* α-cristobalite SiO2(101) surface with 4.9 single silanol groups per nm², band of the umbrella of CH3 bonded to C (2 modes per cell) at the reacting site after the step O-HfCl3* + iPrOH → O-HfCl2(OiPr)* + HCl (earlier: HfCl4 binds at O-H and loses Cl as HCl), in-plane cell area of 1.6 nm²: rev-vdW-DF2 (remark: not checked against measurements; the product may have lower forms) infrared intensity (per cell, field normal to the surface) 6.2 km/mol